## ZrBrCl, Se substituting for Cl in a sheet, 12.5% Se
HISS results
remark: doubtful
electron affinity: 3.9 eV

## CaNi2F6 (C2/m)
HSE06 hybrid DFT results
strong-absorption onset (α = 10 μm⁻¹): 9.333 eV
reflectance at 589 nm: 3.135 %
real part of the complex refractive index at 589 nm: 1.430
extinction coefficient at 589 nm: 0.000
real part of the complex refractive index at 193 nm: 1.539
extinction coefficient at 193 nm: 0.007

## IrPt2Al4 (C2/m)
HSEsol results
mean density of states in a window of roughly ±0.4 eV centred on EF: 0.110 states/eV per atom

## Pb4Sn3S5Se2 (Cm), Ge substituting for Sn (site 1 of 3), 1 in 9
HSE06 hybrid DFT results
remark: doubtful: it includes the strain energy of another functional's geometry
ΔE_sub: 0.5 eV

## CaMg14Zr (P4/mmm), neutral O interstitial, 32-atom cell, from the pure elements
r²SCAN+rVV10 results
remark: doubtful: it includes the strain energy of another functional's geometry
defect formation energy: -4.8 eV

## Pt3Au (Pmmm), (110) surface, 4.6 Å film
r²SCAN+SOC results
theoretical VBM–CBM gap: 0.0 eV

## ZrInTe (I4/mmm, No. 139), (100) surface plane, 4.0 Å film
GAM results
vacuum work function: 4.0 eV

## Cd2HgZn3Se6 (P3m1, No. 156), Cd-site Sb (site 2 of 2), 25% Sb
HSE06 hybrid DFT results
remark: doubtful: the moment doesn't fit the electron count, so bands are partly filled on this k-mesh
theoretical E_LUMO − E_HOMO: 0.000 eV
net spin magnetisation per cell: 0.778 μ_B
largest local magnetic moment (spin contribution): 0.268 μ_B

## Sr2Zr2Sb2OF2 (I4/mmm, No. 139), (100) surface plane, 6.5 Å film
HSE06 hybrid DFT results
remark: doubtful: it includes the strain energy of another functional's geometry
surface formation energy: 1.0 J/m^2

## Ti4Pd3Pt (Fmm2)
PET-OMAD-S (machine-learned potential) results
largest normal-mode wavenumber at the simulation cell's Brillouin-zone center: 262.2 cm⁻¹
mixing energy relative to TiPt and TiPd in the Pmma structure: -6.041 meV/atom

## TiWB2 (Pmc21, No. 26), (010) surface plane, 13.4 Å film
rev-vdW-DF2 results
mean density of states in a window of roughly ±0.2 eV centred on EF: 0.397 states/eV per atom

## InGa5AsSb5 (P3m1, No. 156), Sb-site P (site 1 of 5), 1 in 20
GGA-PBEsol results
ΔE_sub: -0.2 eV

## Pd3Al (P4/mbm, No. 127), Al-site Zn, 1 in 8
GGA-PBEsol results
ΔE_sub: 1.4 eV

## AgSe2O5 (P-1, No. 2), Ag-site Cu, 1 in 4
PET-OMat-S (machine-learned potential) results
remark: doubtful: it includes the strain energy of another functional's geometry
ΔE_sub: -0.8 eV

## HgZn2S3 (R3m, No. 160)
GGA-PBEsol results
C13: 48.86 GPa
C33: 134.2 GPa
C44: 22.82 GPa
νH: 0.337
polycrystalline longitudinal elastic wave velocity vl: 4.316 km/s
speed of sound (shear waves, polycrystal): 2.142 km/s

## delafossite CuInO2, Cu-site Ti, 1 in 7
r2SCAN meta-GGA results
cell length a: 3.308 angstrom
cell length c: 17.54 angstrom
average distance from the dopant site to its 2 nearest neighbors: 1.929 angstrom
change in average atomic volume: 1.325 %

## Mg4PtPdGe2 (P-6m2)
MS-B86bl results
mean density of states in a window of roughly ±0.2 eV centred on EF: 0.239 states/eV per atom

## TaIr2Ga (P4/mmm), neutral Ta vacancy, 32-atom cell, from the pure elements
GGA-PBEsol results
defect formation energy: 3.6 eV

## Co3PdNi6 (P21/m, No. 11)
GGA-PBEsol results
mean density of states in a window of roughly ±0.4 eV centred on EF: 1.214 states/eV per atom
spin polarisation near the Fermi level: -64.57 %
Hill shear modulus: 106.2 GPa
VRH Young's modulus: 276.1 GPa
largest local magnetic moment (spin contribution): 1.773 μ_B
νH: 0.299

## Au5Ag2Zn5 (C2/m, No. 12), neutral Zn on the Au site (next to 2 Ag, 3 Au and 7 Zn), 36-atom cell
GGA-PBEsol results
remark: doubtful
mean density of states in a window of roughly ±0.4 eV centred on EF: 0.284 states/eV per atom

## CuBS2 (I-42d, No. 122), B-site Mn, 1 in 8
r2SCAN meta-GGA results
net spin magnetisation per cell: 4 μ_B
largest local magnetic moment (spin contribution): 3.857 μ_B

## LaFeCoB2 (I-4m2, No. 119), neutral La on the Fe site, 25-atom cell
GGA-PBEsol results
remark: doubtful: the average over energy may be far from the value at the Fermi level itself, and can even change the other way
mean density of states in a window of roughly ±0.4 eV centred on EF: 0.558 states/eV per atom

## Ra2LuMoO6 (Fm-3m, No. 225), neutral Lu on the Ra site, 40-atom cell, from the pure elements
SOGGA results
defect formation energy: 2.1 eV

## MgYAu4Zn2 (R-3m)
BEEF-vdW results
theoretical VBM–CBM gap: 0.0 eV